{"compound": "AlInGa10Te10Se2", "system": "sheet", "method": "DFT-HSE06", "remark": "doubtful: it includes the strain energy of another functional's geometry", "alloy formation energy referenced to the corresponding InGa5Te5Se and AlGa5Te5Se sheets [meV atom⁻¹]": 0.245}